Experiment gives unstrained ZnTe (F-43m) an electronic permittivity of 7.28 (300 K). Experiment gives unstrained ZnTe (cubic, point group -43m, F-43m) a refractive index of 3.06 (single crystal, at 589 nm). When zincblende zinc telluride (+1.6% uniaxial strain along [111], other dimensions held) is calculated with PBEsol (remark: doubtful), the ε_∞ (isotropic average) is 9.194 and the directionally averaged long-wavelength refractive index is 3.032.

We ran PBEsol on KRbGa2Te4 in I422 (remark: doubtful) and found that its ε_∞ (isotropic average) is 7.825 and its directionally averaged long-wavelength refractive index is 2.797.